| compound | case | functional | result |
|---|---|---|---|
| sapphire (Al2O3) | substitutional hafnium on the aluminum site adjacent to a vacant aluminum site, spin-1/2 center with charge -3 and roughly C1 symmetry | r2SCAN on HSE06 geometries | integrated spin density summed over all Al sites 0.04 electrons; integrated spin density summed over all Hf sites 0.67 electrons; integrated spin density summed over all O sites 0.29 electrons |
| AlN | substitutional sulfur on the nitrogen site adjacent to substitutional zinc on the aluminum site, Q = +1, S = 1/2, point group ~Cs | r2SCAN on HSE06 geometries | integrated spin density summed over all Al sites 0.00 electrons; integrated spin density summed over all N sites 0.91 electrons; integrated spin density summed over all S sites 0.04 electrons; integrated spin density summed over all Zn sites 0.05 electrons |